formula & space group & method & ΔE$_{f}$ [eV atom⁻¹] \\
\hline
CaGeSe2 & P21/m & r2SCAN+rVV10 & -1.2 \\
Zr2AuZn & Amm2 & DFT-r2SCAN & -0.4 \\
Sc2MnCo3 & P63/mmc & DFT-r2SCAN & -0.3 \\
Lu$_{6}$Mn$_{23}$ & No. 225 & DFT-r2SCAN & -0.1 \\
Gd$_{3}$Te$_{2}$Se$_{2}$ & No. 12 & r2SCAN+rVV10 & -1.9 \\
LaNiRhGa & R3m & DFT-r2SCAN & -0.7 \\
La$_{3}$CoRh & No. 11 & DFT-r2SCAN & -0.3 \\
KCaNpBr$_{6}$ & No. 163 & r2SCAN+rVV10 & -2.0 \\
LuCo$_{3}$ & No. 166 & DFT-r2SCAN & -0.2 \\
Y$_{6}$NiRu & No. 26 & DFT-r2SCAN & -0.2 \\
RbKZn2Cl6 & C2/c & r2SCAN+rVV10 & -1.8 \\
Ce2InBr8 & C2/m & r2SCAN+U & -1.8 \\